First-principles data

Within r2SCAN meta-GGA, Cl-for-Mo substitution at the (114)[1-10] symmetric tilt grain boundary in MoSi2 with the C11b structure (site of lowest segregation energy, one solute atom per 0.81 nm²) is found to have a distance from the Cl solute to the nearest Si atom of 2.35 Å, a distance from the Cl solute to the nearest Mo atom of 2.38 Å and a Voronoi cell volume of the Cl solute of 17.5 Å3.

Within r2SCAN meta-GGA, Cl substituting for Ni at the metastable form of the coincidence interface of Si-terminated NiSi2(111) with N-terminated TiN(111) (lowest-energy site, one solute atom per 0.88 nm², 7:12 surface unit cell match, twist angle 10.9°, TiN strain -2.8% and -2.8%) (remark: an idealized interface, with no sites tried inside the TiN; the clean interface may be only metastable) is found to have a distance from the Cl solute to the nearest Si atom of 2.13 Å, a distance from the Cl solute to the nearest Ni atom of 2.41 Å, a distance from the Cl solute to the nearest N atom of 2.85 Å, a Bader charge of the Cl solute of -0.76 e and a Voronoi cell volume of the Cl solute of 18.5 Å3.